Calculated properties

According to PBE, SnAgCu2 (space group P-6m2) has a formation enthalpy of 0.2 eV/atom. At the PBEsol level, AlIn2Sb3 (space group Imm2) shows a S-wave velocity of the polycrystalline material of 2.107 km s⁻¹ and an elastic-constant Debye temperature TD of 218.6 K.